Formula  System  Functional  Remark  Result
O-vacancy–Cl complex near the interface of non-crystalline Al2O3 on ZnO(11-20)  0.5 Å into the amorphous Al2O3 from interface 1  DFT-r2SCAN  one site in one model; a lower structure may be missing; not checked against measurements  chlorine binding energy referenced to the free atom (Fermi energy at the ZnO valence-band maximum, positive if favourable) 0.77 eV; binding energy relative to an isolated Cl atom with the Fermi level at midgap of ZnO (positive = bound) 1.39 eV; Cl binding energy relative to the gas-phase atom (positive when bound, electron chemical potential at the ZnO CBM) 2.01 eV
Cl-decorated regular Si-Si bond near the Si4O5N2/Si(001) interface  1.0 Å into the Si from interface 1  DFT-HSE06  one site in one model; the defect moves or rebonds away from this site; its rebonding leaves an atom further out short of a bond; not checked against measurements  binding energy of Cl relative to a free Cl atom (positive if bound), charge state 0 before and after binding 1.41 eV
near-interface V_N–Cl defect in the Al2SiO5/GaN(0001) stack  1.5 Å into the GaN from interface 1, the Ga face, (0001), of GaN against Al2SiO5  HISS  one site in one model; not checked against measurements  Cl binding energy relative to the gas-phase atom (positive when bound, electron chemical potential at the GaN CBM) -0.13 eV
regular Si–Si bond with an extra Cl near the interface of SiO2 on Si0.75Ge0.25(001) strained to the silicon lattice  1.6 Å into the Si0.75Ge0.25 from interface 1  HISS  one site in one model; the passivant doesn't stay bonded at the defect; its depth differs with its charge; not checked against measurements  Cl binding energy relative to the gas-phase atom (positive when bound, electron chemical potential at the Si0.75Ge0.25 CBM) 1.94 eV
Ge dangling bond backed by Si_2Ge, with added Cl, in the interface region of SiO2 on a strain-relaxed Si0.5Ge0.5(001) substrate  1.4 Å into the Si0.5Ge0.5 from interface 1  DFT-HSE06  one site in one model; the site was built around H, so may be tight; a lower structure may be missing; not checked against measurements  binding energy of Cl relative to a free Cl atom (positive if bound), charge state 0 before and after binding 2.79 eV; chlorine binding energy referenced to the free atom (Fermi energy at the Si0.5Ge0.5 valence-band maximum, positive if favourable) 2.76 eV; binding energy relative to an isolated Cl atom with the Fermi level at midgap of Si0.5Ge0.5 (positive = bound) 2.79 eV; Cl binding energy relative to the gas-phase atom (positive when bound, electron chemical potential at the Si0.5Ge0.5 CBM) 2.47 eV